Computed values

Within PBEsol, a random distribution of Ti on the Al sublattice of Al in Fm-3m (concentration of 5.8 per 100 host sites) is found to have a typical nearest-neighbor distance d(Ti–Ti) of 3.54 Å, a typical separation of Ti from its nearest Al neighbour of 2.77 Å and a typical nearest-neighbor distance d(Al–Al) of 2.80 Å.